Computed values

compound	symmetry	method	bulk elastic modulus [GPa]
trigonal V2Fe intermetallic	P-3m1, trigonal	r2SCAN	116
orthorhombic InSiP3	Pnma, orthorhombic	r2SCAN	76
tetragonal Sr2Pt4Zn3Si (strontium platinum zinc silicide)	P-4m2, tetragonal	r2SCAN	106
orthorhombic LaMg4Zn2 intermetallic	Cmmm, orthorhombic	r2SCAN	48
cubic HfRuAl3 intermetallic	Pm-3m, cubic	r2SCAN	151
rhombohedral Hf8CN4	R-3m, rhombohedral	r2SCAN	205
cubic YGaF6 (yttrium gallium fluoride)	Fm-3m, cubic	r2SCAN	98
orthorhombic MgZnAl6 intermetallic	Amm2, orthorhombic	r2SCAN	81
tetragonal Ba2Se3 (barium selenide)	I41md, tetragonal	r2SCAN+rVV10	35
rhombohedral ScHf4Zr3N8 (scandium hafnium zirconium nitride)	R-3m, rhombohedral	r2SCAN	264
triclinic Er6NiI10 (erbium nickel iodide)	P-1, triclinic	r2SCAN+rVV10	24
rhombohedral Cu3TeS3Cl	R3m, rhombohedral	r2SCAN	60
tetragonal Y2TaPt9 intermetallic	P4/mmm, tetragonal	r2SCAN	210
orthorhombic TiPt3Al2 intermetallic	Pmmm, orthorhombic	r2SCAN	204
tetragonal YCrAl5 intermetallic	P4/mmm, tetragonal	r2SCAN	81
Nb4Ni2N	Fd-3m	r2SCAN	233
Sc4CSeS2	P2/m	r2SCAN	109
monoclinic La8Zn2Sn intermetallic	C2/m, monoclinic	r2SCAN	38
tetragonal GaVMoO6 (gallium vanadium molybdenum oxide)	P42nm, tetragonal	r2SCAN+U	245
cubic BaCuSi (barium copper silicide)	P213, cubic	r2SCAN	55
trigonal BaLaPd2Ga2 intermetallic	P-3m1, trigonal	r2SCAN	61
monoclinic Cu2Sb2S5	C2/m, monoclinic	r2SCAN+rVV10	38
hexagonal CaAuBi intermetallic	P63mc, hexagonal	r2SCAN+rVV10	60
tetragonal WMo2Al intermetallic	P42/mmc, tetragonal	r2SCAN	247
orthorhombic Sr3Ir intermetallic	Cmcm, orthorhombic	r2SCAN+rVV10	24
MoCrRuPt	Pmmm	r2SCAN	240
tetragonal TiCuSi2 (titanium copper silicide)	P4/nmm, tetragonal	r2SCAN	141
CaFeCoSi2	I-4m2	r2SCAN	103
Mo3PtCuN	P213	r2SCAN	293
hexagonal Sr2Au6Ge3 (strontium gold germanide)	P-62m, hexagonal	r2SCAN	74
tetragonal ScPdPt6 intermetallic	P4/mmm, tetragonal	r2SCAN	232
Sc4Ir2PdZn	R-3m	r2SCAN	138